Simulation summary

PBEsol on HSE06 geometries predicts that a complex of a Ga-for-Mg substitution and a Mg vacancy defect in periclase (MgO) (charge +1, spin 1, about C2v symmetry, nucleus: Mg with 6 O at 2.04 to 2.15 Å, 2.15 Å from the atom with the most spin, mean of 4 alike) has an e²qQ/h for ²⁵Mg of 1.22 MHz and a local spin population from Voronoi analysis of -0.004 electrons.